DFT results

* Mg17La2 [P63/mmc], -2% biaxial strain in the (11-20) plane: GGA-PBE density of states within about 0.4 eV of the Fermi energy 0.456 states/eV per atom, E_strained − E_unstrained 5.500 meV atom⁻¹, mean biaxial stress (tension positive) -1.829 GPa
* Ag [I4/mmm]: vdW-DF2 density of states within about 0.4 eV of the Fermi energy 0.269 states/eV per atom
* Co1 Ni3 Si4 Ti4 [Pm], +2% isotropic strain within the (001) plane: GGA-PBE density of states within about 0.4 eV of the Fermi energy 0.680 states/eV per atom, E_strained − E_unstrained 9.332 meV atom⁻¹, mean biaxial stress (tension positive) 5.647 GPa
* O2 Se2 Ta1 V1 [Cmmm]: r²SCAN (remark: doubtful: the average over energy may be far from the value at the Fermi level itself, and can even change the other way) density of states within about 0.4 eV of the Fermi energy 0.422 states/eV per atom
* C3 Ge4 Si4 Sn3 [R3m], external pressure of 2 GPa: r2SCAN+rVV10 density of states within about 0.4 eV of the Fermi energy 0.260 states/eV per atom
* Al1 Mn1 [P4/mmm]: DFT-LDA (remark: not the ground state) density of states within about 0.4 eV of the Fermi energy 1.539 states/eV per atom, largest atomic spin magnetic moment 1.541 μB; vs observed: Al1 Mn1 (τ, P4/mmm): ordered moment = 1.94 μB (for Mn)
* cubic CuRh2O4: GGA-PBE (remark: doubtful) density of states within about 0.4 eV of the Fermi energy 0.669 states/eV per atom
* Co4 Ni1 Si10 [C2/m], uniaxial [001] strain of +1.6%: r²SCAN density of states within about 0.4 eV of the Fermi energy 0.263 states/eV per atom, E_strained − E_unstrained 1.592 meV atom⁻¹, tension-positive uniaxial stress 2.514 GPa